1. BaMg9Al3 (P-1, triclinic), Mg_i^× defect, relative to the pure elements, supercell of 26 atoms: r²SCAN-L (remark: doubtful: it includes the strain energy of another functional's geometry) ΔEf 1.35 eV
2. Y4InSe3 (I4/mmm, tetragonal), (1 0 0)-oriented surface, 14.5 Å thick: GGA-PBEsol density of states within about 0.2 eV of the Fermi energy 0.311 states/eV per atom
3. Fe4Ni5, (100)-oriented film, ~11 Å slab cut parallel to the {110} planes of the cubic parent structure: HSE (remark: doubtful: the run may have ended in a false, metastable or unconverged electronic or spin state) density of states within about 0.2 eV of the Fermi energy 0.204 states/eV per atom, spin polarization ratio near the Fermi energy -11.57 %
4. Ba5Pt2In (Fmmm), Zn substituting for In, 1 in 4: GGA-PBEsol energy of substitution 0.83 eV
5. MgCu2GeSe4 (I-42m), (100) surface, 11.4 Å film: r²SCAN+D3(BJ) surface energy 0.96 J/m²
6. Cu2ZnGa2S5 (Cm, monoclinic): GGA-PBEsol median optical excitation energy 5.090 eV
7. 6R-TaS2 (R3m, rhombohedral): r²SCAN+rVV10 (remark: doubtful: a reported test of magnetic order or of stability may not show what is said of it) density of states within about 0.4 eV of the Fermi energy 0.505 states/eV per atom
8. Cs2Na2Tl2BiSb (Pm, monoclinic): PET-MAD-S 1.6 (machine-learned potential) average volume per atom 40.0 Å³ per atom
9. Hg2Mg4SSe5 (Cm, monoclinic): GGA-PBEsol effective mass of electrons 0.14 m₀
10. Sc2CuNi5Ge (Cm): r²SCAN density of states within about 0.4 eV of the Fermi energy 0.620 states/eV per atom, E_mix (ref. Sc2Ni6Ge and Sc2Cu6Ge, both C2/m) 7.160 meV per atom
11. Na5WNO4 (Cmc21), C substituting for N, 1 in 4: r²SCAN total spin magnetic moment of the cell 1 μ_B, largest local magnetic moment (spin contribution) 0.403 μ_B
12. Ru5PtAg4Cu4 (P-1, triclinic): GGA-PBEsol density 11.76 g cm⁻³, ⟨dNN⟩ 2.611 Å, lattice parameter along the a axis 4.656 Å, b-axis length 5.423 Å, c lattice constant 8.580 Å, average distance between Pt and its 12 nearest neighbours 2.661 Å
13. Y2Cu2Ga (Cmmm), (110) surface, 11.6 Å film: r²SCAN ⟨dNN⟩ 2.653 Å, z_max − z_min of the slab's atomic positions 10.27 Å, shortest interatomic distance d_min 2.462 Å
14. MoCo2Ni (I-4m2, tetragonal), (1 0 0)-oriented surface, 7.1 Å thick: r²SCAN work function 4.62 eV
15. Sr3Pt4Zn4 (I-42m, tetragonal), Pt_i^× defect, relative to the pure elements, supercell of 33 atoms: HSE (remark: doubtful: it includes the strain energy of another functional's geometry) ΔEf 0.06 eV
16. Ca2PdO4 (Fd-3m): GGA-PBEsol ΔEf -1.54 eV per atom
17. Cd3Zn4Te7 (R3m), Ga substituting for Zn (site 4 of 4), 8.33% Ga: r²SCAN (remark: doubtful: the k-mesh, or the interpolation on it, may be too coarse) average bond length at the dopant site (4 nearest neighbors) 2.773 Å
18. Sn3Ge8Si (P3m1), As substituting for Si, 1 in 4: HSE12 (remark: doubtful) total spin magnetic moment of the cell 0.000 μ_B, largest local magnetic moment (spin contribution) 0.000 μ_B
19. Au6In5Bi (R32, rhombohedral): r²SCAN+SOC average volume per atom 22.8 Å³ per atom
20. GaAl3As4 (P3m1, trigonal), Sn_Ga defect (site 2 of 2), 25% Sn substitution: r²SCAN+D3(BJ) (remark: doubtful: the moment doesn't fit the electron count, so bands are partly filled on this k-mesh) theoretical max. energy gap near EF 0.287 eV, theoretical HOMO-LUMO gap 0.000 eV [observed: undoped Ga0.25Al0.75As (alloy, F-43m): band gap = 2.0 eV (300 K, indirect, Schottky barrier photoresponse)]
21. Cs2PbCrCl6 (I4/m, tetragonal), Sn_Pb defect, 1 in every 4 substituted: GGA-PBEsol lattice parameter along the a axis 7.432 Å, c lattice constant 10.48 Å, average bond length at the dopant site (6 nearest neighbors) 2.782 Å, change in average atomic volume -0.660 %
22. CrZn4, (110)-oriented film, ~13 Å slab cut parallel to {210} of the cubic parent structure, with Ag occupying the outermost Zn sites: GGA-PBEsol theoretical Eg 0.00 eV
23. Ti2NiAs (P21/m), (010) surface, 5.4 Å film: HSE theoretical Eg 0.00 eV
24. BaCuZn2 (R-3m): GGA-PBEsol ΔEf -0.14 eV per atom
25. SrMgGe (Pnma, orthorhombic), (1 0 0)-oriented surface, 3.9 Å thick: GGA-PBEsol (remark: doubtful) work function 3.06 eV
26. CoMgIn3 (Pm-3m, cubic): r²SCAN density of states within about 0.4 eV of the Fermi energy 0.469 states/eV per atom
27. InSb5Se4Te5, Sb_Se^× defect (site 1 of 4) in a sheet, supercell size: 30 atoms: optB88-vdW (remark: doubtful) work function 5.06 eV
28. Ta4IrPdNi2Si8 (Cm, monoclinic): GGA-PBEsol density of states within about 0.4 eV of the Fermi energy 0.409 states/eV per atom, E_mix (ref. Ta2PdNiSi4 and Ta2IrNiSi4, both Pm) 8.297 meV per atom
29. Al2MoO6 (P4_2/mnm, tetragonal), (0 0 1)-oriented surface, 4.3 Å thick: r²SCAN surface energy 2.01 J/m²
30. SrCaSe4 (P4/nbm): r²SCAN theoretical Eg 0.86 eV
31. LaSi2TaO8 (I-4, tetragonal): Hartree-Fock theoretical max. energy gap near EF 13.44 eV, theoretical HOMO-LUMO gap 13.44 eV
32. ZrTiGeSi3 (C2221), neutral Zr-on-Ge antisite, 36-atom cell: BLYP density of states within about 0.4 eV of the Fermi energy 0.437 states/eV per atom